According to HSE03, LaLuN$_2$ [P4/mmm] (remark: doubtful: the step to a band edge, which was taken from another method's bands, may not hold here) has a calculated band gap of 0.00 eV. According to GW (G0W0 from PBE), zinc-blende aluminum arsenide [F-43m] has a calculated band gap of 1.97 eV. In experiments on it, the band gap is 2.16 eV (approximate).